Crystal; System; Functional; Remark; Activation barrier relative to the adsorbed state [eV]; Apparent activation energy (TS relative to the separated reactants) [eV]; Reverse barrier [eV]; Energetic span of the reaction path (largest rise from any state to a later one) [eV]
α-cristobalite SiO₂(101) with 4.9 single Si-OH groups per nm²; "reaction O-Zr(MeCp)2(OMe)* + O3 → O-Zr(MeCp)(OMe)(MeCpO3)* (oxidant's insertion; following O-H* + Zr(MeCp)2Me(OMe) → O-Zr(MeCp)2(OMe)* + CH4; the grafted Zr is bonded to one O of the surface), cell cross-section 1.63 nm² parallel to the surface"; HSE06-D3(BJ)//r²SCAN+rVV10; "not checked against measurements; one determinant describes ozone poorly"; 0.08; -0.16; 0.89; 0.08